Compound & Space group & Functional & Remark & SrCaI$_{4}$–SrCaBr$_{4}$ mixing energy (P2/m endmembers as reference) [meV per atom] \\
\hline
SrCaI$_{3}$Br & C2/m & DFT-r2SCAN & doubtful: it includes the strain energy of another functional's geometry & 0.737 \\